Simulation summary

SrPdCu<sub>2</sub> (Pmmn) was studied in r²SCAN, where its interband ε2 (0.5 eV) equals 61, its interband ε2 (0.75 eV) equals 32, its interband ε2 (1 eV) equals 25, its interband ε2 (1.25 eV) equals 16, its interband ε2 (1.5 eV) equals 11 and its interband ε2 (2 eV) equals 11.
La<sub>8</sub>CoRu<sub>2</sub> (C2/m) was studied in r²SCAN, where its interband ε2 (3 eV) equals 13 and its interband ε2 (5 eV) equals 5.5.
Within r²SCAN, Zr<sub>2</sub>Zn (I4/mmm) is found to have an interband ε2 (3 eV) of 15 and an interband ε2 (5 eV) of 8.2.
Sc<sub>2</sub>AgIn<sub>3</sub> (Pmm2) was studied in r²SCAN, where its interband ε2 (0.5 eV) equals 46, its interband ε2 (0.75 eV) equals 27, its interband ε2 (1 eV) equals 33, its interband ε2 (1.25 eV) equals 31, its interband ε2 (1.5 eV) equals 24 and its interband ε2 (2 eV) equals 21.
Within r²SCAN, CaAgGa<sub>3</sub> (Cmcm) is found to have an interband ε2 (3 eV) of 16 and an interband ε2 (5 eV) of 4.9.
ZrAu<sub>6</sub>Ga (C2/m) was studied in r²SCAN, where its interband ε2 (0.5 eV) equals 39, its interband ε2 (0.75 eV) equals 48, its interband ε2 (1 eV) equals 52, its interband ε2 (1.25 eV) equals 49, its interband ε2 (1.5 eV) equals 41 and its interband ε2 (2 eV) equals 24.
Within r²SCAN, Ti<sub>2</sub>CrNiRh<sub>2</sub>Al<sub>2</sub> (P-4m2) is found to have an interband ε2 (3 eV) of 19 and an interband ε2 (5 eV) of 10.
Within r2SCAN+rVV10, MnNbS4 (C2/m) is found to have an interband ε2 (0.5 eV) of 15, an interband ε2 (0.75 eV) of 13, an interband ε2 (1 eV) of 7.8, an interband ε2 (1.25 eV) of 6.6, an interband ε2 (1.5 eV) of 7.8 and an interband ε2 (2 eV) of 13.
FeCo<sub>3</sub> (I4/mmm) was studied in r²SCAN, where its interband ε2 (3 eV) equals 15 and its interband ε2 (5 eV) equals 4.8.
Within r²SCAN, Zr<sub>2</sub>PdCu<sub>2</sub> (P4/mbm) is found to have an interband ε2 (0.5 eV) of 65, an interband ε2 (0.75 eV) of 38, an interband ε2 (1 eV) of 26, an interband ε2 (1.25 eV) of 16, an interband ε2 (1.5 eV) of 19 and an interband ε2 (2 eV) of 15.
Within r²SCAN, LaRu2AsN (Cmcm) is found to have an interband ε2 (0.5 eV) of 60, an interband ε2 (0.75 eV) of 46, an interband ε2 (1 eV) of 30, an interband ε2 (1.25 eV) of 26, an interband ε2 (1.5 eV) of 22 and an interband ε2 (2 eV) of 24.
Within r2SCAN+rVV10, Sr<sub>4</sub>Bi<sub>2</sub>Sb (I-42d) is found to have an interband ε2 (3 eV) of 8.5 and an interband ε2 (5 eV) of 8.0.